Calculated properties

crystal, space group, system, theory, remark, result
ordered Cs₀.₂₅K₀.₅Li₀.₂₅Cl, #65, -, DFT (PBEsol), -, mean electronic relative permittivity 2.614; long-wavelength refractive index (mean over directions) 1.617
YAgS₂, #164, -, DFT (PBEsol), doubtful, mean electronic relative permittivity 9.784; long-wavelength refractive index (mean over directions) 3.128
2H-BaNiO3, P63/mmc, +1.5% biaxial strain in the (10-10) plane, r2SCAN meta-GGA, -, mean electronic relative permittivity 5.552; long-wavelength refractive index (mean over directions) 2.356
ordered Sr₀.₅Ca₀.₅BiO₃, #146, -, N12, -, mean electronic relative permittivity 4.869; long-wavelength refractive index (mean over directions) 2.207; birefringence (extraordinary less ordinary index) 0.019
KPt₂Se₃, #166, on the lattice of RbPt2Se3, r2SCAN meta-GGA, doubtful, mean electronic relative permittivity 8.424; long-wavelength refractive index (mean over directions) 2.902
ordered Cs₀.₅Rb₀.₅SrP, #99, -, DFT (PBEsol), doubtful, mean electronic relative permittivity 5.998; long-wavelength refractive index (mean over directions) 2.449
ordered KNa₀.₅Li₀.₅Te₀.₇₅Se₀.₂₅, #42, -, DFT (PBEsol), -, mean electronic relative permittivity 4.349; long-wavelength refractive index (mean over directions) 2.086
ordered Cd₀.₆Zn₀.₄S₀.₈Se₀.₂, #160, -, DFT (PBEsol), doubtful, mean electronic relative permittivity 6.734; long-wavelength refractive index (mean over directions) 2.595
SbAsN₆, #146, -, DFT (PBEsol), doubtful, mean electronic relative permittivity 10.63; long-wavelength refractive index (mean over directions) 3.261
BaCdSnO₄, #26, -, r2SCAN meta-GGA, -, mean electronic relative permittivity 4.093; long-wavelength refractive index (mean over directions) 2.023
CsTaOBr3Cl, P1, -, r2SCAN meta-GGA, -, mean electronic relative permittivity 3.554; long-wavelength refractive index (mean over directions) 1.885
ordered AlP₀.₈Sb₀.₂, #119, -, DFT (PBEsol), doubtful, mean electronic relative permittivity 9.154; long-wavelength refractive index (mean over directions) 3.026
SrPbHf₂S₂O₄, #8, -, DFT (PBEsol), -, mean electronic relative permittivity 6.750; long-wavelength refractive index (mean over directions) 2.598
RbIBr₂, #194, -, r2SCAN meta-GGA, -, mean electronic relative permittivity 2.657; long-wavelength refractive index (mean over directions) 1.630; birefringence (extraordinary less ordinary index) 0.558
ordered RaMg₂Se₁.₅S₁.₅, #5, -, DFT (PBEsol), -, mean electronic relative permittivity 5.605; long-wavelength refractive index (mean over directions) 2.368
Ba₂GaSbO₆, #225, -, AK13, doubtful, mean electronic relative permittivity 4.462; long-wavelength refractive index (mean over directions) 2.112
BiNbO4, P2/c, -, AM05, -, mean electronic relative permittivity 6.919; long-wavelength refractive index (mean over directions) 2.630
Ba₃SiSe₄O, #160, -, AK13, -, mean electronic relative permittivity 4.240; long-wavelength refractive index (mean over directions) 2.059; birefringence (extraordinary less ordinary index) -0.218
FrAuS, Cmcm, -, r²SCAN+D3(BJ), -, mean electronic relative permittivity 4.274; long-wavelength refractive index (mean over directions) 2.067
PbZnSeTe, #9, -, AK13, -, mean electronic relative permittivity 9.986; long-wavelength refractive index (mean over directions) 3.160
Na2YSbTe4, P2/m, -, DFT (PBEsol), doubtful, mean electronic relative permittivity 11.02; long-wavelength refractive index (mean over directions) 3.319
SrAg2Te2, P-3m1, -, DFT (PBEsol), doubtful, mean electronic relative permittivity 9.747; long-wavelength refractive index (mean over directions) 3.122
Y₃CuZrS₇, #186, -, DFT (PBEsol), -, mean electronic relative permittivity 8.531; long-wavelength refractive index (mean over directions) 2.921
Ba₂CaSrNb₂O₉, #164, -, EV93, -, mean electronic relative permittivity 4.338; long-wavelength refractive index (mean over directions) 2.083; birefringence (extraordinary less ordinary index) -0.111